Calculations on InAlAsSb in R3m (-1.2% biaxial strain in the (0001) plane) with PET-OMAD-S (machine-learned potential) yield an E(ε) − E(0) of 2.834 meV per atom and a mean in-plane stress (negative in compression) of -1.360 GPa.
Calculations on a freestanding sheet of NiO8Cl2 (in-plane εxx = εyy = +1%) with MACE-MPA-0 (machine-learned potential) yield an E(ε) − E(0) of 0.594 meV per atom and a mean in-plane stress (σxx + σyy)/2 (negative in compression) of 0.512 N/m.
With GGA-PBEsol, we obtain for PbSiS3 in R3c (uniaxial strain ε = +2% along [0001]) an E(ε) − E(0) of 0.390 meV per atom and a uniaxial stress (+ tensile, − compressive) of 0.248 GPa.
With WC, we obtain for Pb2TeS in R-3m (uniaxial strain ε = +2% along [11-20]) (remark: doubtful: it includes the strain energy of another functional's geometry) an E(ε) − E(0) of 1.475 meV per atom.
Calculations on Ir2Pd in I4/mmm ((001) biaxial strain, ε = -1.6%) with PET-OMat-S (machine-learned potential) yield an E(ε) − E(0) of 9.996 meV per atom and a mean in-plane stress (negative in compression) of -7.028 GPa.
Calculations on Sn3SiGe4 in P-43m ((001) biaxial strain, ε = -2.4%) with GFN1-xTB (tight binding) yield an E(ε) − E(0) of 8.000 meV per atom and a mean in-plane stress (negative in compression) of -2.023 GPa.
Calculations on zinc-blende aluminum arsenide in F-43m (uniaxial strain ε = +3% along [001]) with GFN1-xTB (tight binding) yield an E(ε) − E(0) of 3.060 meV per atom and a uniaxial stress (+ tensile, − compressive) of 1.585 GPa.
Calculations on CoNiAl in Cm ((001) biaxial strain, ε = -1%) with PET-OMat-S (machine-learned potential) yield an E(ε) − E(0) of 1.867 meV per atom and a mean in-plane stress (negative in compression) of -2.646 GPa.
Calculations on ZnHfF6 in Fm-3m ((110) biaxial strain, ε = -2.4%) with PET-OMat-S (machine-learned potential) yield an E(ε) − E(0) of 7.777 meV per atom and a mean in-plane stress (negative in compression) of -3.219 GPa.
Calculations on Ge3Si in R3m (-1.5% biaxial strain in the (0001) plane) with DFT-LDA yield an E(ε) − E(0) of 6.035 meV per atom and a mean in-plane stress (negative in compression) of -3.125 GPa.
With PET-OMAD-S (machine-learned potential), we obtain for Nb8CN7 in C2/m (uniaxial strain ε = +0.5% along [100]) an E(ε) − E(0) of 0.330 meV per atom and a uniaxial stress (+ tensile, − compressive) of 2.014 GPa.
With r²SCAN, we obtain for Pb4SSe3 in P4/mmm (-4.5% uniaxial strain along [001], other dimensions held) (remark: doubtful) an E(ε) − E(0) of 29.46 meV per atom.
Calculations on Ga3AlAs4 in Pm ((001) biaxial strain, ε = +1%) with GFN1-xTB (tight binding) yield an E(ε) − E(0) of 1.786 meV per atom and a mean in-plane stress (negative in compression) of 1.137 GPa.
Calculations on In4AlSb5 in Imm2 ([100]–[001] shear strain: +1.12%) with PET-OMAD-S (machine-learned potential) yield an E(ε) − E(0) of 0.375 meV per atom and a τ_shear of 0.318 GPa.
With MACE-MPA-0 (machine-learned potential), we obtain for Cd3In2SiO8 in Cm ((100) biaxial strain, ε = -1%) an E(ε) − E(0) of 1.277 meV per atom and a mean in-plane stress (negative in compression) of -1.531 GPa.
Calculations on InGaPSb in P3m1 ((0001) biaxial strain, ε = +1%) with PET-OMat-S (machine-learned potential) yield an E(ε) − E(0) of 1.974 meV per atom and a mean in-plane stress (negative in compression) of 1.110 GPa.
Calculations on gamma-cuprous bromide ((001)-plane biaxial strain: +3%, cell clamped out of plane) with rev-vdW-DF2 yield an E(ε) − E(0) of 11.92 meV per atom and a mean in-plane stress (negative in compression) of 2.578 GPa.
Calculations on Zr4CoAu in I422 ([100]–[001] shear strain: +3.6%) with EAM (force field) yield an E(ε) − E(0) of 2.782 meV per atom and a τ_shear of 1.219 GPa.
With EAM (force field), we obtain for W2Mo3 in C2/m (uniaxial strain ε = +2% along [001]) an E(ε) − E(0) of 6.271 meV per atom and a uniaxial stress (+ tensile, − compressive) of 6.225 GPa.
Calculations on La2LuAlO6 in C2/m (-0.8% uniaxial strain along [001]) with MACE-MPA-0+D3(BJ) (machine-learned potential) yield an E(ε) − E(0) of 0.668 meV per atom and a uniaxial stress (+ tensile, − compressive) of -2.129 GPa.
Calculations on tetragonal lead titanium oxide in P4mm ((110) biaxial strain, ε = -2.4%) with PET-MAD-S 1.6 (machine-learned potential) (remark: doubtful: it relaxed to a cell whose proportions differ from the given one's by over 8%) yield an E(ε) − E(0) of 8.945 meV per atom and a mean in-plane stress (negative in compression) of -4.753 GPa.
Calculations on Sn2GeSi in Cm (uniaxial strain ε = -0.8% along [100]) with PET-OMat-S (machine-learned potential) yield an E(ε) − E(0) of 0.478 meV per atom and a uniaxial stress (+ tensile, − compressive) of -0.663 GPa.
Calculations on TiTaSi4 in F222 (ε = -2.4% along [100], all other strain components zero) with MACE-MPA-0 (machine-learned potential) yield an E(ε) − E(0) of 9.095 meV per atom and a uniaxial stress (+ tensile, − compressive) of -8.623 GPa.
Calculations on cubic strontium titanium oxide ((111) biaxial strain, ε = -1%) with rigid-ion Morse (force field) yield an E(ε) − E(0) of 2.928 meV per atom and a mean in-plane stress (negative in compression) of -3.955 GPa.